InGa3Al2N6 (Cm, no. 8) was studied in PET-OMAD-S+D3(BJ) (machine-learned potential), where its Voigt–Reuss–Hill shear modulus equals 89.48 GPa and its E_VRH equals 230.7 GPa.